a-InZnO (In:Zn = 1:1), hydroxyl's H at interstitial H (charge -1; with two electrons trapped on metals) | HSE06 on r²SCAN geometries (remark: such values missed their lab check, which had only other elements; a learned potential made the glass; most sites may ionize in a larger cell; some sites aren't minima in HSE06; most sites include a lasting rearrangement of the glass; most sites are probably less stable than at charge +1) | mean abs(C_Q) for ²H over 30 sites: 0.233 MHz | lower end of the range of ²H C_Q magnitudes at 30 sites: 0.130 MHz | largest ²H NMR quadrupolar coupling magnitude C_Q in a set of 30 sites: 0.294 MHz | standard deviation (1σ) of the magnitude of the ²H quadrupolar coupling constant C_Q over 30 sites: 0.051 MHz | ²H quadrupole coupling constant magnitude C_Q averaged over the 4 sites where the parent O is coordinated by 2 In: 0.235 MHz | avg. absolute ²H QCC (C_Q, 8 sites, attached O bonded to 2 In + 1 Zn): 0.219 MHz
amorphous InGaZnO_x (In/Ga/Zn molar ratio 2/3/1), hydroxyl's H at interstitial H (charge -1; with two electrons trapped on metals) | HSE06 on r²SCAN geometries (remark: such values missed their lab check, which had only other elements; a learned potential made the glass; some sites may ionize in a larger cell; some sites aren't minima in HSE06; some sites include a lasting rearrangement of the glass; most sites are probably less stable than at charge +1) | avg. absolute ²H QCC (C_Q, 4 sites, attached O bonded to 2 In + 1 Zn): 0.202 MHz | ²H quadrupole coupling constant magnitude C_Q averaged over the 3 sites where the parent O is coordinated by 3 In: 0.240 MHz | avg. absolute ²H QCC (C_Q, 7 sites, attached O bonded to 1 In + 1 Ga): 0.180 MHz | avg. absolute ²H QCC (C_Q, 3 sites, attached O bonded to 1 In + 1 Zn): 0.259 MHz
amorphous InGaZnO_x (In/Ga/Zn molar ratio 1/1/4), H on metal at an O vacancy holding two H (charge 0) | r2SCAN (remark: such values missed their lab check, which had only other elements; a learned potential made the glass; some sites include a lasting rearrangement of the glass) | mean abs(C_Q) for ²H over 12 sites: 0.060 MHz | lower end of the range of ²H C_Q magnitudes at 12 sites: 0.044 MHz | largest ²H NMR quadrupolar coupling magnitude C_Q in a set of 12 sites: 0.090 MHz | standard deviation (1σ) of the magnitude of the ²H quadrupolar coupling constant C_Q over 12 sites: 0.013 MHz
amorphous InGaZnO_x (In/Ga/Zn molar ratio 2/1/3), hydroxyl's H at interstitial H (charge -1; with two electrons trapped on metals) | HSE06 on r²SCAN geometries (remark: such values missed their lab check, which had only other elements; a learned potential made the glass; most sites may ionize in a larger cell; some sites aren't minima in HSE06; most sites include a lasting rearrangement of the glass; most sites are probably less stable than at charge +1) | mean abs(C_Q) for ²H over 29 sites: 0.217 MHz | lower end of the range of ²H C_Q magnitudes at 29 sites: 0.089 MHz | largest ²H NMR quadrupolar coupling magnitude C_Q in a set of 29 sites: 0.307 MHz | standard deviation (1σ) of the magnitude of the ²H quadrupolar coupling constant C_Q over 29 sites: 0.060 MHz | avg. absolute ²H QCC (C_Q, 5 sites, attached O bonded to 2 In + 1 Zn): 0.200 MHz | avg. absolute ²H QCC (C_Q, 6 sites, attached O bonded to 1 In + 2 Zn): 0.254 MHz
a-GaZnO (Ga:Zn = 1:2), hydroxyl's H at interstitial H (charge -1; with two electrons trapped on metals) | r2SCAN (remark: such values missed their lab check, which had only other elements; a learned potential made the glass; some sites may ionize in a larger cell; some sites aren't minima in HSE06; most sites include a lasting rearrangement of the glass; most sites are probably less stable than at charge +1) | mean abs(C_Q) for ²H over 32 sites: 0.239 MHz | lower end of the range of ²H C_Q magnitudes at 32 sites: 0.119 MHz | largest ²H NMR quadrupolar coupling magnitude C_Q in a set of 32 sites: 0.302 MHz | standard deviation (1σ) of the magnitude of the ²H quadrupolar coupling constant C_Q over 32 sites: 0.057 MHz | ²H quadrupole coupling constant magnitude C_Q averaged over the 3 sites where the parent O is coordinated by 2 Ga: 0.216 MHz | avg. absolute ²H QCC (C_Q, 5 sites, attached O bonded to 1 Ga + 1 Zn): 0.256 MHz
amorphous InGaZnO$_4$ generated with a cooling rate of 3 K/ps, H on metal at an O vacancy holding one H (charge +1) | LAK on r²SCAN geometries (remark: such values missed their lab check, which had only other elements; a learned potential made the glass; some sites include a lasting rearrangement of the glass) | ²H quadrupole coupling constant magnitude C_Q averaged over the 7 sites where the ²H bonds to 1 In and 1 Zn: 0.052 MHz
a-InGaO (In:Ga = 3:1), H on metal at an O vacancy holding one H (charge -1; with two electrons trapped on metals) | LAK on r²SCAN geometries (remark: such values missed their lab check, which had only other elements; a learned potential made the glass; most sites may ionize in a larger cell; some sites aren't minima in HSE06; some sites include a lasting rearrangement of the glass; most sites are probably less stable than at charge +1) | mean abs(C_Q) for ²H over 18 sites: 0.062 MHz | lower end of the range of ²H C_Q magnitudes at 18 sites: 0.027 MHz | largest ²H NMR quadrupolar coupling magnitude C_Q in a set of 18 sites: 0.099 MHz | standard deviation (1σ) of the magnitude of the ²H quadrupolar coupling constant C_Q over 18 sites: 0.020 MHz | average absolute quadrupolar coupling constant C_Q of H-2, 5 sites bonded to 2 In: 0.063 MHz | average absolute quadrupolar coupling constant C_Q of H-2, 3 sites bonded to 3 In: 0.029 MHz
amorphous InGaZnO_x (In/Ga/Zn molar ratio 1/4/1), hydroxyl's H at an O vacancy holding two H (charge +2) | HSE06 on r²SCAN geometries (remark: such values missed their lab check, which had only other elements; a learned potential made the glass; some sites aren't minima in HSE06; some sites include a lasting rearrangement of the glass) | mean abs(C_Q) for ²H over 9 sites: 0.235 MHz | lower end of the range of ²H C_Q magnitudes at 9 sites: 0.173 MHz | largest ²H NMR quadrupolar coupling magnitude C_Q in a set of 9 sites: 0.291 MHz | standard deviation (1σ) of the magnitude of the ²H quadrupolar coupling constant C_Q over 9 sites: 0.034 MHz
amorphous InGaZnO_x (In/Ga/Zn molar ratio 1/3/2), hydroxyl's H at interstitial H (charge -1; with two electrons trapped on metals) | r2SCAN (remark: such values missed their lab check, which had only other elements; a learned potential made the glass; some sites may ionize in a larger cell; some sites include a lasting rearrangement of the glass; most sites are probably less stable than at charge +1) | avg. absolute ²H QCC (C_Q, 4 sites, attached O bonded to 1 In + 1 Zn): 0.255 MHz
amorphous In-Ga-Zn oxide (In:Ga:Zn = 3:1:2), hydroxyl's H at interstitial H (charge -1; with two electrons trapped on metals) | r2SCAN (remark: such values missed their lab check, which had only other elements; a learned potential made the glass; most sites may ionize in a larger cell; some sites aren't minima in HSE06; some sites include a lasting rearrangement of the glass; most sites are probably less stable than at charge +1) | size of the quadrupole coupling C_Q of ²H (mean over the 3 sites where its O is bonded to 1 In, 1 Ga and 1 Zn): 0.236 MHz | avg. absolute ²H QCC (C_Q, 3 sites, attached O bonded to 1 In + 2 Zn): 0.251 MHz
a-InZnO (In:Zn = 5:1), H on metal at interstitial H (charge -1) | r2SCAN (remark: such values missed their lab check, which had only other elements; a learned potential made the glass; some sites aren't minima in HSE06; some sites include a lasting rearrangement of the glass; most sites probably have a lower form) | ²H quadrupole coupling constant magnitude C_Q averaged over the 4 sites where the ²H bonds to 1 In and 1 Zn: 0.052 MHz
amorphous In-Ga-Zn oxide (In:Ga:Zn = 4:2:3), H on metal at an O vacancy holding two H (charge 0) | LAK on r²SCAN geometries (remark: such values missed their lab check, which had only other elements; a learned potential made the glass) | mean abs(C_Q) for ²H over 12 sites: 0.062 MHz | lower end of the range of ²H C_Q magnitudes at 12 sites: 0.035 MHz | largest ²H NMR quadrupolar coupling magnitude C_Q in a set of 12 sites: 0.097 MHz | standard deviation (1σ) of the magnitude of the ²H quadrupolar coupling constant C_Q over 12 sites: 0.020 MHz